First-principles data

compound  space group  system  functional  remark  result
B-tantala  C2/c  Na at an interstitial site  r²SCAN with HSE06 band edges  a lower state may be missing; a further charge may be stable  highest stable charge state 1 e; lower limit of the stable charge states 0.00 e
Al substituting for Ga, with H added, near the a-Al2O3/a-InGaZnO4 interface  -  6.3 Å into the amorphous InGaZnO4 from interface 1  HSE06 hybrid DFT  one site in one model  net spin magnetic moment in charge state +1 0.00 μ_B
reaction Ti(N(CH3)2)2(NH2)(Cp)* + H* → Ti(N(CH3)2)(NH2)(Cp)* + HN(CH3)2* on N/Ti-terminated TiN(100)  -  -  r²SCAN+rVV10//rev-vdW-DF2  the same calculation in rev-vdW-DF2 missed its lab check  barrier height from the separately adsorbed reactants 1.24 eV
initially bare GaAs(110), after adsorbing 3.0 Cl per nm²  -  removal of one surface atom as GaCl(g), 1.35 nm² cell  rev-vdW-DF2//r²SCAN+rVV10  not checked against measurements; a rebuilt layer, which a real surface needn't reach; an upper bound  ΔE_removal at the most favorable site found, with any ligands drawn from the surface 2.29 eV
hydroxylated α-cristobalite SiO2(101) (single silanols, 4.9 OH/nm²)  -  C atom (in C10H23MoN3; bonded to 3 H and C; one of 6 alike) of the adsorbed product of the step O-Mo(NtBu)2(NMe2)* + O → O-Mo(NtBu)2(NMeCH2)* + OH (earlier: Mo(NtBu)2(NMe2)2 binds at O-H and loses NMe2 as HNMe2), coverage 0.61 per nm²  HSE06 ΔSCF on r²SCAN+rVV10 geometries  its lab check passed, but had no case like this; the product may have lower forms  C 1s core-electron binding energy (CEBE) from the adsorbate-free substrate's vacuum level on a scale anchored to one measured line 289.93 eV
elementary step CH3F* + * → CH3* + F* on Mo(110)  -  -  harmonic transition-state theory on r²SCAN+rVV10//rev-vdW-DF2  the same calculation in rev-vdW-DF2 missed its lab check on barriers  log10 of the rate constant of the forward reaction in s⁻¹ at 200 °C 6.3; log10 of the rate constant of the forward reaction in s⁻¹ at 300 °C 7.5; log10 of the rate constant of the forward reaction in s⁻¹ at 400 °C 8.4; log10 of the reverse reaction rate per site in s⁻¹ at unit coverages and 300 °C -14.0; log10 of the fraction of gas-phase collisions with the surface that lead to reaction at 300 °C -3.5
HfO2 (polar orthorhombic Pca2₁) doped with Eu on 6.25% of the cation sublattice and charge-balanced by vacancies on 1.56% of O sites  -  stress-free, one quasi-random Hf30Eu2O63 cell  r²SCAN+rVV10  -  mean static dielectric constant at fixed strain 21.3; static k value along the long a-axis at fixed strain 18.9; static relative permittivity ε_r along the b axis at constant strain 22.6; ε_c at fixed strain (static, polar axis) 22.5
tetragonal MoSi2 (molybdenum disilicide)  I4/mmm  decohesion between adjacent (112) planes, C11b structure, cut between atomic planes 0.67 Å apart, with Si outermost on both sides  r2SCAN meta-GGA  -  decohesion stress at 1.05 Å opening without atomic relaxation 34.1 GPa; decohesion stress at 1.4 Å opening without atomic relaxation 19.5 GPa; decohesion stress at 1.9 Å opening without atomic relaxation 7.33 GPa; decohesion stress at 2.6 Å opening without atomic relaxation 2.52 GPa; decohesion stress at 3.6 Å opening without atomic relaxation 0.76 GPa
adsorbate-free Cu(111)  -  Cl atom (bonded to Mo, and to Cu of the surface; one of 2 alike) of intact adsorbed MoOCl4, coverage 1.14 per nm²  PBEsol ΔSCF on r²SCAN+rVV10 geometries  not checked against measurements; at best metastable, as a reacted form is lower  Cl 2p3/2 core-level shift (CLS) from Cl bound to Mo in gas-phase MoOCl4 after conversion to the vacuum scale by adding the adsorbate-free surface's work function -2.27 eV
bare Ru(0001)  -  C atom (in CH3In; bonded to 3 H and In) of reacted InMe3 (split into CH3In (on Ru) and 2 × CH3 (on Ru)), coverage 0.99 per nm²  r²SCAN on r²SCAN+rVV10 geometries  other products may be lower  ground-state q_Bader(C) -0.34 e
the reaction Rh(acac)(cod)* + O* → Rh(cyclo[CH2CH2CHCHCH2CHCHCH])(acac)* + OH* on Rh(211)  -  acac: acetylacetonate, cod: 1,5-cyclooctadiene  rev-vdW-DF2  further bonds break past the saddle  C–H distance in the transition state, breaking bond 1.61 angstrom; H–O distance in the transition state, forming bond 1.10 angstrom; abs(ν_imag) at the TS, rigid slab 816 cm⁻¹; net Bader charge of the adsorbate at the transition state -0.75 e; ZPE correction to E_a,fwd -0.24 eV
OH on N's site in free-standing monolayer h-BN  -  -  r²SCAN+rVV10+SOC  one charge is never the lowest in HSE06 (negative U); the conduction band edge is a weakly bound state; such values missed their lab check  trap depth E_c − E_t (2+/+) 6.00 eV; trap depth E_c − E_t (+/0) 5.73 eV
aqueous complexation of [Cu(H2O)4]⁺ by C2O4²⁻ yielding [Cu(C2O4)(H2O)]⁻ + 3 H2O  -  ligand, in any protonation state: oxalate  DLPNO-CCSD(T)/CBS//B3LYP-D4 plus ωB97M-V/SMD solvation with no outer waters  the same calculation in ωB97M-V/SMD missed its lab check; the method's mean absolute error on like measurements is 9.5 log units  log K for binding at 25 °C 13.5
elementary step NH2NH* + * → NH2N* + H* on Ir(111)  -  -  harmonic transition-state theory on rev-vdW-DF2  this method missed its lab check on barriers  log10 of the rate constant of the forward reaction in s⁻¹ at 200 °C 1.7; log10 of the rate constant of the forward reaction in s⁻¹ at 300 °C 3.8; log10 of the rate constant of the forward reaction in s⁻¹ at 400 °C 5.3; log10 of the reverse reaction rate per site in s⁻¹ at unit coverages and 300 °C 3.0
adlayer of NiCp on Al/Ni-terminated NiAl(110)  -  0.94 nm² cell  rev-vdW-DF2  -  eΦ at an adsorbate coverage of 1.1 per nm² 4.39 eV; mean atoms-in-molecules (Bader) net charge per adsorbate at 1.1 per square nanometre -0.62 e; eΦ at an adsorbate coverage of 2.1 per nm² 4.28 eV; mean atoms-in-molecules (Bader) net charge per adsorbate at 2.1 per square nanometre -0.59 e; eΦ at an adsorbate coverage of 3.2 per nm² 4.27 eV; mean atoms-in-molecules (Bader) net charge per adsorbate at 3.2 per square nanometre -0.68 e
gas-phase dissociative electron attachment e⁻ + Nb(NEt2)2 → Nb(NEt2)⁻ + NEt2  -  -  PBE0-D3(BJ)//ωB97X-D3(BJ)  not checked against measurements  reaction threshold energy from thermochemistry at 0 K 3.19 eV
zinc blende Si0.5Ge0.5  -  P-on-Si substitution next to a vacancy on the Si sublattice, an ordered alloy, charge 0, spin 1/2, about C1 symmetry, nucleus: Si with 4 Ge at 2.40 to 2.41 Å, 2.41 Å from the atom with the most spin  DD-PBE0 on HSE06 geometries  the ground state is unsure  spin density integrated over the atom's Voronoi cell 0.047 electrons
3C-SiC  F-43m  B on C's site, charge -1, no free-carrier scattering, 1e20 defects/cm³, 300 K, relaxation-time approximation  PBEsol (partly with r²SCAN force constants) + T-matrix and Boltzmann transport  the same calculation in r2SCAN missed its lab check on dopants that give free carriers; the defect's scattering is probably a little low; the change in the bonds probably reaches beyond the atoms calculated  frequency below which phonons carry 50% of the heat 4.9 THz; phonon mean free path at 50% cumulative thermal conductivity 690 nm
monoclinic hafnia  P2_1/c  Ru-on-Hf substitution, charge -3, spin 1/2, about C1 symmetry, nucleus: Ru with 4 O at 2.02 to 2.13 Å and 1 Hf at 2.67 Å, part of the defect and with the most spin  HSE06 hybrid DFT  not checked against measurements; this charge is never the stable one  ¹⁰¹Ru quadrupole coupling constant C_Q -164 MHz; EFG asymmetry (V_xx − V_yy)/V_zz 0.89
gaseous PH2(SMe)  -  name: (methanethiolato)phosphine  ωB97M-V without VV10//ωB97X-D3(BJ)  not checked against measurements  rotationally averaged electronic polarisability in the static limit 9.37 Å³
amorphous indium zinc oxide with an atomic In:Zn ratio of 1:1  -  In atom (bonded to 5 O; to 4 O without the defect; 1.88 Å from the defect) at an O vacancy (charge +2; the missing O was bonded to 3 In; nearest metals In at 1.9 Å, In at 2.1 Å, In at 2.6 Å, Zn at 2.9 Å and Zn at 3.3 Å)  LAK on r²SCAN geometries  such values missed their lab check, which had only other elements; a learned potential made the glass  nuclear quadrupole interaction constant C_Q(¹¹⁵In) 354 MHz
HCl-induced splitting of the Si–N bond in a water-solvated silicon nitride cluster (Si(NH2)3-NH2)  -  3 further explicit waters, etchant at 1 mol/L, its parts already together, an alternative to the lowest path found, associative path  ωB97M-V/SMD//B3LYP-D4  this method missed its lab check; ωB97M-V's Si-N barriers are far below those from measured etch rates  ΔG‡(25 °C, largest rise from reactants or any earlier minimum) 58.0 kJ mol⁻¹
C6* (chain) → 2 CCC* on Si-terminated CoSi2(111)  -  chain-C6: a chain of bare carbon atoms  harmonic transition-state theory on RPBE//rev-vdW-DF2  the surface itself rearranges; a much lower path may exist  log10 of the rate constant of the forward reaction in s⁻¹ at 200 °C -7.9; log10 of the rate constant of the forward reaction in s⁻¹ at 300 °C -4.1; log10 of the rate constant of the forward reaction in s⁻¹ at 400 °C -1.3; log10 of the reverse reaction rate per site in s⁻¹ at unit coverages and 300 °C 5.4
gas-phase dissociation InH2Ph → InHPh + H  -  -  ωB97M-V//ωB97X-D3(BJ)  not checked against measurements  0 K bond dissociation energy 3.09 eV
YGa6  P4/nbm  r2SCAN structure  PBEsol + Boltzmann transport with a constant mean free path  the same calculation in r2SCAN missed its lab check; so anisotropic that a polycrystal's value can lie far from the mean  ordinary low-field Hall coefficient R_H for B ∥ a at 295 K (negative for electrons) -3.93 ×10⁻¹⁰ m³/C; ordinary weak-field Hall coefficient at 295 K with the field along the c axis (negative for electron-like carriers) 0.509 ×10⁻¹⁰ m³/C; ordinary ⟨R_H⟩ (295 K, B → 0, orientation average) -2.45 ×10⁻¹⁰ m³/C
In-Ga-Zn oxide (amorphous, 2:1:2 metal atomic ratio)  -  O atom (bonded to 2 Ga and 1 Zn; 2.87 Å from the defect) at an O vacancy (charge +2; the missing O was bonded to 2 Ga and 1 Zn; nearest metals Zn at 2.1 Å, Ga at 2.3 Å, Ga at 2.8 Å, Zn at 3.1 Å and In at 3.1 Å)  LAK on r²SCAN geometries  such values missed their lab check; a learned potential made the glass  ¹⁷O C_Q 5.25 MHz
zinc-blende InAs  F-43m  interstitial H, charge +1  DFT (PBEsol)  the host's gap nearly or wholly closes in this functional; rough, as an atom is too loosely held to be harmonic  on-site spring constant k_min of hydrogen in the most compliant direction 0.4 eV/Å²; on-site force constant of H along the intermediate principal axis 0.4 eV/Å²; on-site IFC of H (stiffest axis) 14.9 eV/Å²
amorphous indium zinc oxide with an atomic In:Zn ratio of 1:5  -  Zn atom (bonded to 5 O; to 4 O without the defect; 3.05 Å from the defect) at an O vacancy (charge +2; the missing O was bonded to 3 In; nearest metals In at 2.1 Å, In at 2.3 Å, In at 2.9 Å, Zn at 2.9 Å and Zn at 3.1 Å)  r2SCAN meta-GGA  such values missed their lab check; a learned potential made the glass; includes a lasting rearrangement of the glass  ⁶⁷Zn quadrupolar coupling constant C_Q -23.0 MHz; electric-field-gradient (EFG) asymmetry η 0.88
gaseous IrCl(PF3)  -  name: chloro(trifluorophosphine)iridium  ωB97M-V//ωB97X-D3(BJ)  not a one-electron transition, so may not be a spectrum's first strong band  ΔE for cation relaxation from the neutral equilibrium structure -1.20 eV
layered hexagonal phase of Al0.67Sc0.33N with an indium cation fraction of 12.5%, constrained to stay flat  -  stress-free, one quasi-random Al26Sc16In6N48 cell  DFT (PBEsol)  not checked against measurements  energy difference from the wurtzite phase, E − E_wurtzite 78.4 meV per formula unit
the first transition state in the aqueous cleavage of the Si-Si bond of Si(SiH3)F2-SiH3 (a cluster model of silicon) by HF2⁻  -  3 further explicit waters, etchant at 1 mol/L, associative path; at this point: Si-F forms  ωB97M-V/SMD//B3LYP-D4  the vibrations don't confirm a saddle  Wiberg bond order between the central Si and the leaving Si 0.94; q_IAO(central Si) 1.17 e; q_IAO(leaving Si) 0.35 e; WBI of the forming Si–F bond 0.18
near-interface Si dangling bond with three Si back-bonds at HfO2/Si(001)  -  0.6 Å into the Si from interface 1, the upper (001) face of Si against HfO2, total charge +1, reaction: Si-H + H in a bond of the channel → bare Si + H2  r2SCAN meta-GGA  one path at one site in one model; only H's modes are counted; the same calculation in HSE06 missed its lab check  ZPE correction to the forward barrier (H) -0.127 eV; zero-point correction to the forward migration or reaction barrier for ²H -0.090 eV; change in reverse barrier height due to zero-point energy, H case -0.094 eV; ZPE(transition state) − ZPE(final state) for deuterium -0.067 eV; zero-point energy correction to the reaction energy, with hydrogen -0.033 eV; ΔE_ZPE (reaction, D) -0.023 eV